DFT results

When MgZn3Se4 [P3m1] (on the lattice of MgZn3S4) is calculated with r2SCAN+D4, the calculated band gap is 2.75 eV.
We ran r2SCAN meta-GGA on Pb5CdSe3Te3 [P3m1] (-1.5% biaxial strain in the (11-20) plane) and found that its hole mass (harmonic mean over directions) is 0.216 m_e, its energy relative to the unstrained cell is 3.233 meV/atom and its mean in-plane stress, positive in tension is -1.128 GPa.
We ran rSCAN on NbRuCo4 [F-43m] and found that its density of states within about 0.2 eV of the Fermi level is 0.780 states/eV per atom, its spin polarisation near the Fermi level is -37.69 % and its largest spin moment on one atom is 1.813 μB.
When B2 AlPd [Pm-3m, no. 221] ([111] axis strained uniaxially by +0.5%) is calculated with MACE-MPA-0 (machine-learned potential), the energy relative to the unstrained cell is 0.215 meV/atom and the uniaxial stress, positive in tension is 0.953 GPa.
We ran DFT (PBEsol) on Au2Ge2ScY [P3m1, no. 156] (remark: doubtful: the average over energy may be far from the value at the Fermi level itself, and can even change the other way) and found that its density of states within about 0.2 eV of the Fermi level is 0.282 states/eV per atom.
When TiNb5NiPt [Pmm2] is calculated with BEEF-vdW (remark: doubtful: it includes the strain energy of another functional's geometry), the formation energy is -0.27 eV per atom.
When S5Se3W2Zr2 [P3m1, no. 156] is calculated with rev-vdW-DF2, the volume is 21.1 Å³ per atom.
We ran HSE06 hybrid DFT on Br5ClCs2Ti [I4mm, no. 107] and found that its volume is 35.9 Å³ per atom.
We ran r2SCAN+D3(BJ) on α-O2Se (at p = 1.5 GPa) and found that its lattice constant a is 8.135 Å, its lattice constant c is 5.032 Å, its density is 4.426 g/cm³, its mean distance to the nearest neighbour is 1.695 Å, its shortest distance from Se to its first shell of neighbours is 1.641 Å and its longest distance from Se to its first shell of neighbours is 1.803 Å. Experimentally, O2Se (downeyite, P42/mbc) at ambient pressure has a density of 4.161 g/cm³ (X-ray). Experimentally, O2Se (selenolite, P42/mbc) at ambient pressure has a = 8.35, c = 5.08 Å (299 K, X-ray diffraction).
When S3Se2Sn2Zn3 [R3m, no. 160] is calculated with PET-OMat-S (machine-learned potential), the formation energy is -0.52 eV per atom.
We ran r2SCAN meta-GGA on O7Sn2Ta2 [C2/m, no. 12] and found that its mean distance from the Ta site to its 4 nearest neighbours is 1.910 Å.
When KCdCrBr6 [P312] (+1% biaxial strain in the (0001) plane, other dimensions held) is calculated with r2SCAN meta-GGA, the magnetic moment is 0.33 μB per atom.
When BaSrAg2Te2F2 [P4mm] is calculated with r2SCAN meta-GGA, the volume is 23.9 Å³ per atom.
When C18H16Cl2N4O2Se2 [P-1, no. 2] is calculated with r2SCAN+D3(BJ), the volume is 10.9 Å³ per atom.
When In2NTi6 [P-3m1, no. 164] is calculated with PBEsol+DMFT, the largest lasting moment of a d shell in the paramagnet is 0.303 μB, the largest instantaneous moment of a d shell is 1.657 μB and the mass enhancement of the quasiparticles is 1.383.
We ran PET-OMat-S (machine-learned potential) on Ir12NiPt [P-1, no. 2] and found that its lowest optical phonon at the zone centre (negative if imaginary) is 87.94 cm⁻¹.
We ran r2SCAN meta-GGA on AlInN3Sc [P3m1, no. 156] ([0001] axis strained uniaxially by -1.2%) and found that its hole mass (harmonic mean over directions) is 0.572 m_e, its energy relative to the unstrained cell is 0.964 meV/atom and its uniaxial stress, positive in tension is -1.717 GPa.
When ClK2N2 [C2/m, no. 12] ([100] axis strained uniaxially by +2.25%) is calculated with r2SCAN meta-GGA, the longest distance from K to its first shell of neighbours is 3.145 Å and the mean transverse strain is -0.671 %.
We ran r2SCAN meta-GGA on BiGa2O5 [C2/c, no. 15] and found that its density of states within about 0.4 eV of the Fermi level is 0.279 states/eV per atom.
When Cu2I4Zn [Fmm2, no. 42] is calculated with r2SCAN-L, the hole mass (harmonic mean over directions) is 0.733 m_e.
When LuNiO3 [Pnma, no. 62] is calculated with PBEsol+DMFT, the largest lasting moment of a d shell in the paramagnet is 0.671 μB, the largest instantaneous moment of a d shell is 1.384 μB and the mass enhancement of the quasiparticles is 2.897.
We ran HSE06 hybrid DFT on rock-salt MoN (remark: doubtful: it includes the strain energy of another functional's geometry) and found that its energy relative to the P63/mmc structure is 480.9 meV/atom.
When Nb2SN [P63/mmc] is calculated with PET-OMat-S (machine-learned potential), the elastic constant C44 is 80.81 GPa, the Poisson's ratio (Hill average) is 0.372, the longitudinal speed of sound in a polycrystal is 5.611 km/s, the transverse speed of sound in a polycrystal is 2.537 km/s and the elastic Debye temperature is 352.2 K.
We ran MACE-MPA-0 (machine-learned potential) on CGeSi [I-4m2, no. 119] (+1.5% isotropic strain within the (001) plane) (remark: doubtful: it relaxed to a cell whose proportions differ from the given one's by over 8%) and found that its volume is 14.3 Å³ per atom.